Calculated properties

PBEsol gives KRb2SnPbCl8 (P-1) a cell volume per atom of 40 Å3/atom.